DFT results

Calculations on tetragonal V₃O₄ (No. 139) with derived from the filling of voids (the only filling that fitted) yield a gravimetric capacity when filled with Li of 120 mAh/g.